Simulation summary

clean Mo(110), MoCl5 adsorbed on a full inhibitor layer of ethanol (bound by EtOH → C2H5O* + ½ H2; 5.9 per nm²), in-plane cell area 1.54 nm²; transition-state theory on rev-vdW-DF2//r2SCAN+rVV10 (remark: not checked against measurements; the adsorbed precursor is ionized, so this holds only at about one per cell; with estimated vibrations); Arrhenius desorption activation energy of the intact molecule at 400 °C: 1.97 eV; log10 of the first-order rate constant for molecular desorption in s⁻¹ at 250 °C: -2.2; log10 of the first-order rate constant for molecular desorption in s⁻¹ at 400 °C: 2.1; log10 of the first-order rate constant for molecular desorption in s⁻¹ at 550 °C: 4.8
tungsten carbide (P-6m2, #187), Ni_i migration; optB86b-vdW on r2SCAN geometries (remark: not checked against measurements); activation energy for migration within the (001) plane: 3.70 eV; Em (3D), upper bound: 5.40 eV; highest saddle-point energy along the Ni diffusion path relative to bulk Ni: 9.14 eV
hydroxylated hexagonal La2O3(0001), with 10.0 OH per nm², reaction O-H* + HfCl4 → O-HfCl3* + HCl (first ligand exchange), 1.20 nm² cell; ωB97M-V//r2SCAN+rVV10 (remark: not checked against measurements; other bonds change too); adsorption energy before reaction (negative if bound): -4.02 eV; net reaction energy including product desorption, from separated reactants to separated products: -2.28 eV; energy change from separated reactants to products still adsorbed on the surface: -3.00 eV; energy cost of desorbing the gaseous product from the surface: 0.71 eV
2H-aluminum nitride, germanium incorporated on the aluminum sublattice (Ge_Al), q = -1, n_def = 1 × 10²⁰ cm⁻³, no scattering by free carriers; PBEsol (partly with r2SCAN force constants) + T-matrix and Boltzmann transport (remark: the same calculation in r2SCAN missed its lab check on dopants that give free carriers; the defect's scattering is probably a little low); phonon thermal conductivity normal to the c-axis at 300 K: 94.9 W m-1 K-1; κL ∥ c at 300 K: 95.5 W m-1 K-1
α-cristobalite SiO2(101) with 4.9 single silanols per nm², reaction O-H* + SiHCl3 → O-SiCl3* + H2 (first ligand exchange), 1.63 nm² cell; transition-state theory on HSE06-D3(BJ)//r2SCAN+rVV10 with a ωB97M-V cluster correction (remark: r2SCAN+rVV10 missed its lab check on barriers); log10 of the number of barrier crossings per second per free site from the gas at 1 Torr and 100 °C: -13.6; log10 of the number of barrier crossings per second per free site from the gas at 1 Torr and 200 °C: -10.6; log10 of the number of barrier crossings per second per free site from the gas at 1 Torr and 300 °C: -8.6; log10 of the number of barrier crossings per second per free site from the gas at 1 Torr and 400 °C: -7.2; log10 surface reaction rate constant (s⁻¹, from the adsorbed state, 100 °C): -8.5; log10 surface reaction rate constant (s⁻¹, from the adsorbed state, 200 °C): -4.3
atomic Cl adsorbed on amorphous HfO2 with 6.7 F per nm², adsorbate surface density 0.84 × 10¹⁸ m⁻²; RPBE-D3//r2SCAN+rVV10 (remark: not checked against measurements; one small patch, and a learned potential made the glass; the surface is metastable, as it has a lower form); energy of adsorption, negative when adsorption is favorable: -1.12 eV; adsorption energy E_ads, with ½ E(Cl2) as the adsorbate reference: 0.18 eV
intralayer H interstitial in free-standing monolayer 1T-ZrS2; DFT-HSE06 (remark: depends on the cell's size; the same atoms are lower as another defect; one charge is never the lowest in HSE06 (negative U); such values missed their lab check); charge-state transition level (0/-) referenced to the VBM: 0.91 eV; charge-state transition level (0/-) under the CBM: 1.15 eV; (0/-1) charge transition level relative to the vacuum level: -6.20 eV
zinc-blende GaAs (F-43m), O on As's site next to a vacancy of Ga, charge 0, spin 1, about Cs symmetry, nucleus: Ga with 4 As at 2.44 to 2.47 Å, 2.44 Å from the atom with the most spin, mean of 2 alike; r2SCAN on HSE06 geometries (remark: the isotropic part lacks core polarization; in a test radical the isotropic part was over 25% off the all-electron value); A_iso(⁶⁹Ga): -17.7 MHz; anisotropic part (A∥ − a_iso)/2 of the ⁶⁹Ga hyperfine interaction: 1.39 MHz
cyclo[C(CH2CH3)(SiH)CHCHCHCH]* decomposition to adsorbed ethylcyclopentadienyl and SiH* over Si-terminated CoSi2(111); harmonic transition-state theory on rev-vdW-DF2 (remark: this method missed its lab check on barriers; the barrier may be too low, as DFT didn't follow the whole path); log10 kf(200 °C) in s⁻¹: 5.4; log10 kf(300 °C) in s⁻¹: 6.6; log10 kf(400 °C) in s⁻¹: 7.4; log₁₀(k_−1/s⁻¹), reverse step, per site with θ = 1 for each reacting adsorbate, T = 300 °C: 5.2
oxygen at the Σ3 (112)[1-10] symmetric tilt grain boundary in fcc iridium, most stable solute configuration, Γ = 1/0.72 atoms/nm²; DFT-r2SCAN; distance from the O solute to the nearest Ir atom: 1.89 Å; q_Bader of the O solute: -0.91 e; Voronoi polyhedral volume of the O solute atom: 11.9 Å³
non-crystalline InGaZnO4 formed by cooling at 270 kelvin per picosecond, Zn atom (neighbours O at 1.91, 1.93 and 2.09 Å; H at 1.72 Å; nearest metal In at 3.16 Å; 1.72 Å from the defect) at an O vacancy holding one H (charge +1; as H on metal; the missing O was bonded to 2 In and 1 Zn; nearest metals Zn at 1.9 Å, In at 2.1 Å, In at 2.3 Å, Ga at 3.2 Å and Ga at 3.3 Å); LAK ΔSCF on r2SCAN geometries (remark: not checked against measurements; a learned potential made the glass; without the cell's charged background, about 0.2 eV higher per unit of positive charge); ΔBE(Zn 2p) relative to the Zn mean in the defect-free film: -0.11 eV
transfer of SiCl from adsorbed cyclo[CH(SiCl)CHCHCHCH] to the Si-terminated (112) face of tetragonal MoSi2 to leave adsorbed Cp; harmonic transition-state theory on RPBE//rev-vdW-DF2 (remark: the surface itself rearranges; a lower minimum than the products' lies just after the saddle); log₁₀(k_−1/s⁻¹), reverse step, per site with θ = 1 for each reacting adsorbate, T = 300 °C: 7.7
a-InGaZnO (In:Ga:Zn = 1:3:2), Ga atom (bonded to 5 O at 1.87 to 2.06 Å), melt-quench model no. 3, without defects; HSE06 on r2SCAN geometries (remark: such values missed their lab check; a learned potential made the glass); quadrupole interaction constant C_Q of the ⁷¹Ga nucleus: -15.1 MHz
wurtzite-phase Al0.75Sc0.25N in which 4.17% vacancies on the cation sublattice are compensated by 4.17% vacancies on the nitrogen sublattice, cell relaxed to zero stress, single Al34Sc12N46 SQS, all units switched together via the layered hexagonal phase; r2SCAN+rVV10; half the switched polarization along c: 94.7 μC/cm2; mean anion displacement relative to the cations: 0.918 Å; effective anion charge averaged over the switching path: -3.03 e
P42/nmc-phase ZrO2 whose cation sites are 3.12% Ca and whose O sites are 1.56% vacant, the vacancies compensating the dopant, Zr31CaO63 SQS supercell, one configuration, matched to the polar phase's (111) plane at +3% biaxial strain, own lowest-energy orientation; DFT-PBEsol (remark: not checked against measurements; the tetragonal cell is distorted, and is tetragonal only on average); short lattice constant of the pseudocubic cell: 5.130 Å; intermediate pseudocubic lattice constant: 5.140 Å; longest pseudocubic lattice parameter: 5.246 Å
clean Ru(0001), reaction Ru(EtCp)(NC4H4) → C11H12NRu* + H* (by C-H scission; Ru(EtCp)(NC4H4) = (ethylcyclopentadienyl)(pyrrolyl)ruthenium) at a full inhibitor layer of bis(dimethylamino)dimethylsilane (bound by SiMe2(NMe2)2 → SiC6H17N2* + ½ H2; 1.9 per nm²), in-plane cell area 1.57 nm²; r2SCAN+rVV10 (remark: an unconfirmed saddle); atoms-in-molecules (AIM) charge of the reacting Ru atom at the transition state: 0.09 e; atoms-in-molecules (AIM) charge of the reacting C atom at the transition state: 0.17 e; atoms-in-molecules (AIM) charge of the reacting H atom at the transition state: -0.05 e
non-crystalline In-Zn oxide of metal composition In:Zn = 1:1, O atom (bonded to 2 In and 1 Zn; 2.84 Å from the defect) at interstitial H (charge -1; as H on metal; nearest metals Zn at 1.7 Å, In at 1.8 Å, In at 3.1 Å, Zn at 3.1 Å and In at 3.3 Å); LAK on r2SCAN geometries (remark: such values missed their lab check; a learned potential made the glass; usually not the lowest form at this charge; includes a lasting rearrangement of the glass); ¹⁷O NMR quadrupolar coupling parameter C_Q: 5.13 MHz
ordered Hf0.5Zr0.5O2 (Pc, #7), oxygen vacancy (V_O), O site, CN = 2 Hf + 2 Zr, ⟨d⟩ = 2.19 Å, M = 0 μB (q = 0) and 1 μB (q = -1), metastable geometry for q = 0; DD-r2SCAN (remark: such values missed their lab check); vertical emission energy for radiative capture of an electron by the defect in charge state 0: 0.10 eV; vertical photoionisation energy for electron release from charge state -1: 1.75 eV
H-covered Si(110), reaction SnCl4(g) + H* → SnCl3* + HCl(g) (exchange with a surface group; the two bonds swap partners) at a surface Si atom, 1.25 nm² cell; transition-state theory on HSE06-D3(BJ)//r2SCAN+rVV10 with a CCSD(T) cluster correction (remark: not checked against measurements); log10 of the number of barrier crossings per second per free site from the gas at 1 Torr, 400 °C: -11.3; log10 of the number of barrier crossings per second per free site from the gas at 1 Torr, 600 °C: -8.1; log10 of the number of barrier crossings per second per free site from the gas at 1 Torr, 800 °C: -6.1; log10 of the number of barrier crossings per second per free site from the gas at 1 Torr, 1000 °C: -4.7; log10 k_ads→TS (k in s⁻¹) at 400 °C: -2.9; log10 k_ads→TS (k in s⁻¹) at 600 °C: 0.8
short-circuited Ir(001)/KNbO3(001)/Ir(001) capacitor with a tetragonal P4mm film, 17 cation planes thick, ending in NbO2, fcc Ir strained to fit the film, abrupt single-domain model; r2SCAN+rVV10 (remark: not checked against measurements); out-of-plane strain at the film center relative to bulk with the same in-plane lattice parameters: -1.0 %; average out-of-plane polar cation–anion displacement in the bulk: 0.14 Å
an isolated pair of neutral Te and Au atoms, lowest electronic state found, classical scattering by the repulsive part of the potential, Te striking Au at rest, by laboratory energy; scalar-relativistic r2SCAN (remark: not checked against measurements); Sn at 165 eV: 453 eV Å²; Sn at 494 eV: 911 eV Å²; Sn at 1648 eV: 1770 eV Å²; Sn at 4943 eV: 2980 eV Å²
ligand-exchange pathway from RhCl(PF3)2 + SiH2Cl2 to RhH(PF3)2 + SiHCl3 in the gas phase; PW6B95-D3(BJ)//ωB97X-D3(BJ) (remark: not checked against measurements); ΔH of reaction at 298 K: 2.6 kJ/mol
non-crystalline Ga-Zn oxide of metal composition Ga:Zn = 1:1, O atom (bonded to 2 Ga and 1 Zn; 3.62 Å from the defect) at an O vacancy holding one H (charge +1; as H on metal; the missing O was bonded to 2 Ga and 1 Zn; nearest metals Zn at 1.9 Å, Ga at 2.1 Å, Ga at 2.2 Å, Ga at 3.2 Å and Zn at 3.2 Å); HSE06 on r2SCAN geometries (remark: such values missed their lab check; a learned potential made the glass); ¹⁷O NMR quadrupolar coupling parameter C_Q: 4.95 MHz
Pd5SnSi (P4/mmm, #123), r2SCAN-relaxed structure; LAK; average carrier speed at the Fermi level: 7.65 ×10⁵ m/s
one B atom filling a monovacancy 4.0 Å beneath the Rh(110) surface, optimized geometry has B off its nominal site; RPBE on rescaled rev-vdW-DF2 geometries (remark: the same calculation in rev-vdW-DF2 missed its lab check on pure metals); substitution energy of B for Rh (B referenced to gas-phase BH3 minus 3/2 H2, Rh to solid Rh): 0.02 eV; ΔE_seg (this site minus the equivalent site at 5.2 Å depth): 0.00 eV
the gas-phase reaction InBr3(PMe3) → InBr3 + PMe3; a collision-limit estimate on PBE0-D3(BJ) (remark: not checked against measurements); upper bound on log10(k∞/s⁻¹) at 200 °C: 2.1; upper bound on log10(k∞/s⁻¹) at 300 °C: 4.9; upper bound on log10(k∞/s⁻¹) at 400 °C: 6.9
clean W(110), B atom (bonded to 4 H and B, and to 2 W of the surface) of intact adsorbed B2H6, adsorbed at a surface density of 0.88 × 10¹⁴ per cm²; r2SCAN ΔSCF on r2SCAN+rVV10 geometries (remark: its lab check passed, but had no case like this; partly dissociated, with a bond stretched by over 18%; at best metastable, as a reacted form is lower); B 1s XPS peak position on a Fermi-referenced binding-energy scale calibrated with one measured line: 190.37 eV
the aqueous cleavage of the Ge-H bond of Ge(GeH3)(OH)2-H (a cluster model of germanium) by HF2⁻, 3 further explicit waters, etchant at 1 mol/L, associative path; LC-ωPBE-D3(BJ)/SMD//B3LYP-D4 (remark: this method missed its lab check); G(reactant complex) − G(separated reactants) at 25 °C: 24.4 kJ/mol; free energy of the Ge–F bond-forming transition state TS1 relative to the isolated reactants at 25 °C: 53.8 kJ/mol; ΔG of the adduct intermediate with respect to the separate reactants at 25 °C: 48.2 kJ/mol; free energy of the Ge–H cleavage/H-transfer transition state TS2 at 25 °C relative to the reactants at infinite separation: 122.4 kJ/mol; Gibbs free energy of the product complex relative to the separated reactants at 25 °C: 3.4 kJ/mol
gas-phase abstraction from RuCl4 by atomic hydrogen to form RuCl3 and HCl; ωB97M-V//ωB97X-D3(BJ) (remark: this method missed its lab check on transition metals' reaction enthalpies; a ground state's spin is unsure); ΔH of reaction at 298 K: -201.4 kJ/mol; molar Gibbs energy change on reaction at 100 °C and a pressure of 1 bar: -225.1 kJ/mol; molar Gibbs energy change on reaction at 200 °C and a pressure of 1 bar: -231.5 kJ/mol; molar Gibbs energy change on reaction at 300 °C and a pressure of 1 bar: -237.6 kJ/mol; molar Gibbs energy change on reaction at 400 °C and a pressure of 1 bar: -243.5 kJ/mol
Ni5Ga3 (Cmmm), r2SCAN structure, axes c < a < b; LAK + Boltzmann transport with a constant mean free path (remark: the same calculation in r2SCAN missed its lab check; a component's sign depends on the scattering that is assumed); normal Hall coefficient at 295 K (low field along a, negative for n-type conduction): -2.29 ×10⁻¹⁰ m³/C; ordinary low-field Hall coefficient RH for B ∥ b at 295 K (negative for electrons): -3.74 ×10⁻¹⁰ m³/C; RH (ordinary, B → 0, B ∥ c, T = 295 K, negative if electron-like): -0.660 ×10⁻¹⁰ m³/C; ordinary RH at 295 K (low-field limit, directional average, negative if electron-like): -2.23 ×10⁻¹⁰ m³/C
rock-salt MgO with 4 Be for Mg in 16 formula units, one quasi-random cell, (111) film clamped to the lattice of VN, space group P1, pseudocubic axes a ≤ b ≤ c, single domain at 0 K and fixed strain; r2SCAN+rVV10 with PBEsol's Born charges and ε∞ (remark: this method missed its lab check; for one orientation of the dopants; r2SCAN+rVV10 misses the rise in permittivity seen in real (Be,Mg)O films); min. principal dielectric constant (static): 8.46; intermediate principal value of the static permittivity tensor: 9.98; largest principal static dielectric constant: 10.2
gas-phase dissociative electron attachment e⁻ + Al(nBu)Cl2 → AlCl2⁻ + nBu; CCSD(T)//ωB97X-D3(BJ) (remark: not checked against measurements); reaction threshold energy from thermochemistry at 0 K: 1.09 eV